First-principles data

Task: estimate the harmonic transition-state theory on optB88-vdW//rev-vdW-DF2 result for the decomposition of adsorbed Mo(HCl)(NH) to adsorbed Mo(NH) and HCl over the Mo/N-terminated (001) surface of β-Mo$_{2}$N (remark: the same calculation in rev-vdW-DF2 missed its lab check on barriers; the program warned about an electronic state).
Answer: log10(k$_{rev}$/s⁻¹) at 300 °C, per site at unit coverages 10.0

Task: estimate the PW6B95-D3(BJ)//ωB97X-D3(BJ) result for the gas-phase reaction Mo(MeCp)(CO)(NO) + SiH3NHSiH3 → MoH(N(SiH3)2)(MeCp)(CO)(NO) (second reactant: a molecular model of an imide bridge; surface modeled: silicon nitride) (remark: not checked against measurements).
Answer: activation enthalpy ΔH‡ at 298 K for the singlet pathway from isolated reactants -25.1 kJ/mol

Task: estimate the r2SCAN molecular dynamics result for one impact of a neutral 50 eV Ar atom on surface-fluorinated monoclinic HfO$_{2}$(-111) (F areal density 18.3 nm⁻²) (incident at 75° from the normal, on a line that passes 1.62 Å from F 0.6 Å above the top and 1.93 Å from F 1.8 Å above the top, slab at 0 K, at the moment of the greatest force on the projectile) (remark: one trajectory, not a mean).
Answer: force acting on the projectile 21.8 eV/Å, nearest-neighbour projectile–F separation d$_{NN}$ 1.64 Å, depth of the projectile relative to the highest host atom (positive below, negative above) -2.38 Å and instantaneous projectile kinetic energy 38.19 eV

Q: What does r2SCAN+rVV10 on rescaled r2SCAN geometries give for H at a vacancy trap site in Ta (tantalum) (space group P4$_{2}$/mnm) (lowest in energy of the symmetry-distinct Ta sites) (remark: not checked against measurements)?
A: The common logarithm of the vacancy content per matrix atom that puts half of the H in H–vacancy complexes at 100 °C is -4.6, the common logarithm of the vacancy content per matrix atom that puts half of the H in H–vacancy complexes at 400 °C is -2.8 and the common logarithm of the vacancy content per matrix atom that puts half of the H in H–vacancy complexes at 800 °C is -1.9.

Task: estimate the r2SCAN with HSE06 band edges result for an iridium-on-gallium substitution (Ir$_\text{Ga}$) in gallium aluminum nitride (GaAl$_{7}$N$_{8}$) (space group Cm) (ordered alloy, chemical potentials referenced to the elemental phases) (remark: not checked against measurements).
Answer: defect formation energy E^f for a mid-gap Fermi level 5.88 eV and defect charge state q (E$_{F}$ at midgap) 0.00 e

Task: estimate the ωB97M-V/SMD//B3LYP-D4 result for the breaking of the boron–oxygen bond of BF$_{2}$–OSi(OH)$_{3}$, a molecular model of borosilicate glass, by HF together with the H$_{3}$O⁺ ion in water (3 more waters included explicitly, 1 mol dm⁻³ etchant with its components already associated, proceeds associatively) (remark: this method missed its lab check; rough, as its top isn't a saddle).
Answer: gas-phase electronic energy term in the Gibbs free energy barrier ΔG‡ at 25 °C 14.6 kJ/mol and ΔΔG‡_solv (continuum model, 25 °C) 67.2 kJ/mol

Q: What does RPBE//rev-vdW-DF2 give for the splitting of surface-bound SiH$_{4}$ into adsorbed SiH$_{3}$ and one hydrogen adatom on the silicon-terminated (111) face of NiSi$_{2}$ precovered with 7.8 chlorine atoms per square nanometer (surface cell area 1.15 nm²) (remark: the surface itself rearranges; the layer rearranges into a higher form than its reference, and a lower one may exist)?
A: The activation energy from the adsorbed reactant is 2.67 eV, the reverse activation barrier from the separately adsorbed products is 0.70 eV, the transition-state energy referenced to the vapor-phase reactant is 2.73 eV and the E$_{TS}$(covered) − E$_{TS}$(clean), both relative to the gas phase is 1.67 eV.

Q: What does RPBE//rev-vdW-DF2 give for the reaction Al(EtCp)Cl* → AlCl* + (EtCp)* on Al/Ru-terminated RuAl(110) (remark: this method puts whole depositions too far uphill; an adsorbate's ring lies on the surface, and has nearly left its metal)?
A: The ΔE of reaction with adsorbates at infinite separation is -0.47 eV.